DFT results

1. siloxane-terminated α-quartz SiO2(0001), band of the antisymmetric N-C stretch of CH3 bonded to N (mixed with the rock of CH3 bonded to N; one mode per cell) at the reacting site after the step SiMe3(NMe2) → SiMe3* + NMe2*, A_cell = 1.4 nm²: PBEsol (remark: such values missed their lab check in r2SCAN+rVV10; the product may have lower forms) harmonic wavenumber 1186 cm-1